First-principles data

α-cristobalite SiO2(101) with 4.9 single silanols per nm², band of the antisymmetric C-H stretch of CH3 bonded to N (2 modes per cell) at the reacting site after the step O-HfCl3* + Me2NNH2 → O-HfCl2(NHNMe2)* + HCl (earlier: HfCl4 binds at O-H and loses Cl as HCl), 1.6 nm² cell | PBEsol (remark: such values missed their lab check in r2SCAN+rVV10; the product may have lower forms) | harmonic band position averaged over modes with intensities as weights: 3073 cm^-1
hydroxylated MgO(111), with 13.1 bridging OH per nm², band of the Hf-O stretch of O bonded to Hf and three Mg (mixed with the Mg-O stretch of O bonded to Hf and three Mg; one mode per cell) at the reacting site after the step O-H* + Hf(NMe2)4 → O-Hf(NMe2)3* + HNMe2, 0.9 nm² cell | rev-vdW-DF2 (remark: such values missed their lab check in r2SCAN+rVV10; the product may have lower forms) | ν̃_harm: 659 cm^-1
ordered Hf0.5Zr0.5O2 [Pc], (Y_Zr–C_O) defect complex, polar orthorhombic phase, Hf and Zr in alternate (001) planes, charge +1, at a 3-fold site of O, C1 symmetry, local vibrational mode: the only one | PBEsol at r2SCAN's lattice (remark: its lab check passed, but had no case like this) | ν_harm: 910 cm^-1
Si0.5Ge0.5(100)-(2×1), with one H on each dimer atom, band of the antisymmetric C-H stretch of CH3 bonded to N (mixed with the antisymmetric C-H stretch of CH3 bonded to C; the higher in wavenumber of 2 such; one mode per cell) at the reacting site after the step Si-H* + Hf(NEtMe)4 → Si-Hf(NEtMe)3* + HNEtMe, 1.2 nm² cell | PBEsol (remark: one random arrangement of the alloy; the product may have lower forms) | ν̃_harm: 3017 cm^-1
cubic GaAs, (Be_Ga–As_Ga) defect complex, charge +1, Cs symmetry, local vibrational mode: the 3rd highest of 3 | r2SCAN | ν_harm: 420 cm^-1 | harmonic mode frequency ω (64-site supercell, Brillouin zone sampled at one point): 412 cm^-1
pristine Ru(0001) slab, band of the symmetric Ru-O stretch of OH bonded to three Ru (one mode per cell) at the reacting site after the step H2O → OH* + H* (H2O dissociates at a bond to H), 1.0 nm² cell | rev-vdW-DF2 (remark: such values missed their lab check in r2SCAN+rVV10; the product may have lower forms) | ν̃_harm: 437 cm^-1
β-Si3N4(0001) surface terminated with 6.0 NH2 and 6.0 NH per nm², band of the antisymmetric Si-N stretch of NH bonded to two Si (one mode per cell) at the reacting site after the step Ru(dmbd)(CO)3 → Ru(dmbd)(CO)2* + CO (dmbd = 2,3-dimethylbutadiene), 1.5 nm² cell | rev-vdW-DF2 (remark: such values missed their lab check in r2SCAN+rVV10; the product may have lower forms) | ν̃_harm: 906 cm^-1
bare Ir(111), band of the C-H stretch of CH bonded to two C and Ir (the higher in wavenumber of 2 such; 4 modes per cell) at the reacting site after the step RuCp2 → Ru(C5H5)* + C5H5*, 1.0 nm² cell | rev-vdW-DF2 (remark: such values missed their lab check in r2SCAN+rVV10; the product may have lower forms) | harmonic band position averaged over modes with intensities as weights: 3095 cm^-1